With r2SCAN+rVV10, we obtain for Ag2CdSiO4 [Pc] a magnetic moment of 0.00 μB/atom.
Calculations on Al2Ge2O7 [C2/c] with DFT-r2SCAN yield a formation energy of -2.48 eV/atom.
With DD-r2SCANH with spin-orbit coupling, we obtain for K2ZnZrSe3S [Cm] a theoretical band gap of 1.73 eV.
Calculations on Ga2Te3 (gallium(III) telluride) [Cc] with derived from a search for surface states (r2SCAN) yield a share of the crystal's semilocal gap that the face keeps of 80 %.
Calculations on PdPtF8 [C2] with DFT-HSE06 yield a theoretical band gap of 2.33 eV.
Calculations on Ti2V2GaAlC2 [P-6m2] with DFT-r2SCAN yield a bulk modulus of 170 GPa.
With DFT-r2SCAN, we obtain for RbHfTa16Bi2 [P4mm] a bulk modulus of 122 GPa.
Calculations on a (01-11)-oriented Li2InTe2 surface [P-3m1] with DFT-r2SCAN yield a work function of 4.04 eV.
Calculations on ordered Hg0.2Zn0.8S [I-4] with DFT-HSE06 yield a theoretical least direct gap of 2.58 eV and a theoretical band gap with spin-orbit coupling of 2.55 eV.
With DFT-HSE06, we obtain for CsBa4Hf2Ta3O16 [P4/mmm] a theoretical band gap of 2.72 eV.
With DFT-r2SCAN, we obtain for NbCo [Pm-3m] a theoretical band gap of 0.00 eV.
Calculations on MoGa6Al7Sb6As7S [R3] with r2SCAN+rVV10 yield a largest atomic moment of 2.44 μB, a magnetisation of 0.00 T and a lead of parallel spins over the best other order of -6 meV per magnetic atom.
With DFT-HSE06, we obtain for HfZrO4 [P-4m2] a theoretical least direct gap of 6.04 eV and a theoretical band gap with spin-orbit coupling of 5.96 eV.
Calculations on Ag3F2 [C2/m] with DFT-HSE06 yield a theoretical band gap of 2.40 eV.
With r2SCAN+rVV10, we obtain for a (0001)-oriented BaMg2N2 surface [P-3m1] a surface energy of 0.84 J/m2.
Calculations on the (001) surface of In3O2(OH)4F [P21] with HSE06, as a correction to r2SCAN+rVV10 yield an ionisation energy by HSE06 of 8.71 eV and an electron affinity by HSE06 at the most stable face of 5.56 eV.
Calculations on SrB2O2S2 [Pbcn] with DFT-r2SCAN yield a magnetic moment of 0.00 μB/atom.
With the study of a defect (r2SCAN+rVV10, against HSE06's band edges), we obtain for interstitial H in AsSe2 [C2] a defect's formation energy in mid-gap, under the growth that favours it of 1.48 eV.
With DFT-HSE06, we obtain for CsInAs [Immm] a theoretical band gap of 0.43 eV.
With r2SCAN+rVV10, we obtain for AgCu2VTe4 [P-42m] a bulk modulus of 31 GPa.
With DFT-r2SCAN, we obtain for CuAl2VN4 [I-42m] a density of 4.37 g/cm³, an energy above competing phases of 136 meV/atom and a cohesive energy of 5.38 eV/atom.
With DFT-PBEsol, we obtain for MgTi4C3N2 [R-3m] a volume of 9.8 Å³/atom.
With DFT-r2SCAN, we obtain for Sr3VO5 [P42_12] a shear modulus of 42 GPa and a Young's modulus of 101 GPa.
With r2SCAN+rVV10, we obtain for Cd3GeTe4 [I-42m] a magnetic moment of 0.00 μB/atom.
With DFT-r2SCAN, we obtain for Ti4PdZnGa10 [P4/mmm] a magnetic moment of 0.00 μB/atom.
Calculations on Ba2CBi [Cc] with r2SCAN+rVV10 yield a density of 6.01 g/cm³ and a cohesive energy of 4.45 eV/atom.
With r2SCAN+rVV10, we obtain for a (01-12)-oriented BaSn2TeSe2 surface [P-3m1] a surface energy of 0.32 J/m2.
With DFT-r2SCAN, we obtain for a (111)-oriented BaPbS4 surface [C2] a surface energy of 0.32 J/m2.
With DFT-r2SCAN, we obtain for the (11-21) surface of GeSi2O6 [P32] a surface energy of 1.43 J/m2.
Calculations on a (110)-oriented HfTi2N3 surface [I4/mmm] with DFT-r2SCAN yield a surface energy of 1.50 J/m2.
Calculations on GdPaHf6O16 [P1] with DFT-r2SCAN yield a shear modulus of 90 GPa and a Young's modulus of 228 GPa.
Calculations on RhIn2Sn [P4_2/mnm] with r2SCAN+rVV10 yield a magnetic moment of 0.00 μB/atom.